{"compound": "a shorted capacitor of wurtzite AlN (0001) between Ag(001) electrodes", "system": "8 cation planes thick, fcc Ag strained to fit the film, abrupt single-domain model, at the interface that the polarization points away from", "method": "r²SCAN+rVV10", "remark": "not checked against measurements; the electrode is strained by up to 7.0%; an electrode reconstructed", "number of contacts per unit area between film N and electrode Ag atoms [per nm²]": 13.7, "shortest contact distance between film N and electrode Ag atoms [angstrom]": 2.18, "average N(film)–Ag(electrode) contact distance [angstrom]": 2.30, "number of contacts per unit area between film Al and electrode Ag atoms [per nm²]": 18.9, "shortest contact distance between film Al and electrode Ag atoms [angstrom]": 2.87, "average Al(film)–Ag(electrode) contact distance [angstrom]": 3.01}